Calculated properties

compound	system	functional	remark	dissociation energy at 0 K [eV]
gas-phase dissociation In(allyl)Me2⁺ → InMe2⁺ + allyl	-	ωB97M-V//ωB97X-D3(BJ)	not checked against measurements	0.83
the gas-phase dissociation GeH3Cl⁺ → GeH2Cl + H⁺	-	ωB97M-V//ωB97X-D3(BJ)	not checked against measurements	5.96
fragmentation of gaseous AlH(AsH3)⁺ to Al(AsH3)⁺ and a neutral H atom	-	ωB97M-V//ωB97X-D3(BJ)	not checked against measurements	1.17
unimolecular decomposition of the isolated TiF2(OH)2 cation to TiF2(OH) + OH⁺	-	ωB97M-V//ωB97X-D3(BJ)	not checked against measurements	5.95
gas-phase dissociation Ge(OEt)3⁻ → Ge(OEt)2⁻ + OEt	-	ωB97M-V//ωB97X-D3(BJ)	not checked against measurements; a structure keeps a stray imaginary mode	3.83
gas-phase dissociation Me-amd⁻ → CH3NCNCH3⁻ + CH3	parent molecule: the neutral radical of the N,N'-dimethylacetamidinato ligand	ωB97M-V//ωB97X-D3(BJ)	not checked against measurements	3.43
unimolecular decomposition of the isolated BH(PH3) cation to BH + PH3⁺	-	ωB97M-V//ωB97X-D3(BJ)	not checked against measurements	3.57
gas-phase unimolecular decomposition of the SnCl(OH)2 cation to Sn(OH)2 + Cl⁺	-	ωB97M-V//ωB97X-D3(BJ)	not checked against measurements	6.51
the gas-phase dissociation CF3CHFCF3⁺ → CF3CHF + CF3⁺	parent molecule: 1,1,1,2,3,3,3-heptafluoropropane	ωB97M-V//ωB97X-D3(BJ)	not checked against measurements	0.67
reaction ZnCl⁺(g) → Zn⁺(g) + Cl(g)	-	ωB97M-V//ωB97X-D3(BJ)	not checked against measurements	2.68
AsHBr2⁻(g) → AsHBr⁻(g) + Br(g)	-	ωB97M-V//ωB97X-D3(BJ)	not checked against measurements	2.80
BHBr2⁻(g) → BBr2⁻(g) + H(g)	-	ωB97M-V//ωB97X-D3(BJ)	not checked against measurements	3.27
the gas-phase dissociation SiF2(SMe)⁺ → SiF2⁺ + SMe	-	ωB97M-V//ωB97X-D3(BJ)	not checked against measurements	4.81
gas-phase dissociation GeCpMe3⁻ (in loosely held pieces) → GeCpMe2 + CH3⁻	-	ωB97M-V//ωB97X-D3(BJ)	not checked against measurements; the ion is at best metastable	2.82
dissociation of OsO2Cl2⁻ into OsOCl2 and O⁻ in the gas phase	-	ωB97M-V//ωB97X-D3(BJ)	not checked against measurements	5.95
the gas-phase dissociation tBuNHNH2⁺ → tBu⁺ + N2H3	parent molecule: tert-butylhydrazine	ωB97M-V//ωB97X-D3(BJ)	not checked against measurements	2.14